Q: What does r2SCAN meta-GGA give for PdSr<sub>2</sub>O<sub>3</sub> (space group Immm) (remark: has imaginary modes)?
A: The electronic permittivity is 5.07, the refractive index is 2.25, the birefringence is 0.296, the reflectance below the gap is 0.148, the electronic polarisability is 12.4 Å³ per formula unit and the highest polar longitudinal frequency is 724 cm-1.

Task: estimate the HSE06 hybrid DFT result for Mg2SnSe4 (space group Pnma).
Answer: electronic permittivity 6.05, refractive index 2.46, birefringence 0.219, reflectance below the gap 0.178 and electronic polarisability 26.2 Å³ per formula unit

Task: estimate the HSE06 hybrid DFT result for Sc<sub>4</sub>C<sub>3</sub> (space group I-43d).
Answer: electronic permittivity 13.6, refractive index 3.69, birefringence 0.000, reflectance below the gap 0.329 and electronic polarisability 18.0 Å³ per formula unit

Task: estimate the r2SCAN meta-GGA result for C-type praseodymium(III) oxide.
Answer: electronic permittivity 4.01, ionic permittivity 10.6, refractive index 2.00, birefringence 0.000, reflectance below the gap 0.111 and electronic polarisability 10.7 Å³ per formula unit

Task: estimate the r2SCAN meta-GGA result for BaTi5O11 (space group P21/c).
Answer: electronic permittivity 5.41, ionic permittivity 43.9, refractive index 2.33, birefringence 0.071, reflectance below the gap 0.159 and electronic polarisability 28.6 Å³ per formula unit

Task: estimate the HSE06 hybrid DFT result for Sr<sub>4</sub>LiB<sub>3</sub>N<sub>6</sub> (space group Im-3m).
Answer: electronic permittivity 3.77, refractive index 1.94, birefringence 0.000, reflectance below the gap 0.102 and electronic polarisability 23.6 Å³ per formula unit

Task: estimate the r2SCAN meta-GGA result for Ag<sub>2</sub>BaF<sub>8</sub> (space group I-4).
Answer: electronic permittivity 2.84, ionic permittivity 3.60, refractive index 1.68, birefringence 0.179, reflectance below the gap 0.065 and electronic polarisability 15.5 Å³ per formula unit

Task: estimate the r²SCAN and r²SCAN+rVV10 result for Sc2TeS2 (space group Immm).
Answer: electronic permittivity 8.85, ionic permittivity 10.3, refractive index 2.97, birefringence 0.484, reflectance below the gap 0.247 and electronic polarisability 21.4 Å³ per formula unit

Task: estimate the r²SCAN and r²SCAN+rVV10 result for AuCaBaSb (space group F-43m).
Answer: electronic permittivity 19.3, ionic permittivity 13.6, refractive index 4.39, birefringence 0.000, reflectance below the gap 0.395 and electronic polarisability 24.9 Å³ per formula unit

In experiments on BaB2O4 (R3c), the refractive index is 1.67 (single crystal) and the size of the birefringence is 0.113 (β, single crystal, at 1014 nm).
Task: estimate the r2SCAN meta-GGA result for beta-BBO.
Answer: electronic permittivity 2.69, ionic permittivity 4.89, refractive index 1.64, birefringence 0.118, reflectance below the gap 0.059 and electronic polarisability 8.31 Å³ per formula unit

Q: What does HSE06 hybrid DFT give for HfNiGe (space group F-43m)?
A: The electronic permittivity is 17.0, the refractive index is 4.12, the birefringence is 0.000, the reflectance below the gap is 0.371 and the electronic polarisability is 9.90 Å³ per formula unit.

Q: What does r²SCAN and HSE06 give for hexagonal gadolinium hydroxide?
A: The electronic permittivity is 3.08, the refractive index is 1.75, the birefringence is 0.053, the reflectance below the gap is 0.075, the electronic polarisability is 6.13 Å³ per formula unit and the highest polar longitudinal frequency is 3802 cm-1.